First-principles data

r2SCAN meta-GGA run on tetragonal Nb4W5Mo (P4/mmm) finished: modulus of elasticity in shear = 95.8 GPa, modulus of elasticity in tension = 255 GPa, Poisson ratio (ν) = 0.33, mass density = 13.9 g/cm^3, bulk modulus under hydrostatic loading = 255 GPa, A^U = 0.28